First-principles data

Compound & Case & Functional & Remark & Br-H distance in the transition state (breaking bond) [Å] & Magnitude of the transition state's imaginary frequency (rigid slab) [cm-1] & Net Bader charge on the adsorbate in the transition state [e] & Zero-point correction to the forward barrier [eV] \\
\hline
decomposition of HBr* to Br* and H* on the (10$\bar{1}$2) surface of NbSi$_{2}$, Si-terminated and precovered with 6.5 Br per nm² & lateral cell area: 1.53 nm² & rev-vdW-DF2 & the surface itself rearranges & 1.53 & 400 & -0.11 & -0.06 \\